First-principles data

Y3ScRh4 (Im-3m)
functional: r2SCAN+SOC
calculated electronic band gap: 0.00 eV

rock-salt niobium carbide, -4.5% biaxial strain in the (111) plane
functional: MEAM (force field)
E_strain: 97.82 meV atom⁻¹
⟨σ∥⟩ (tension positive): -30.05 GPa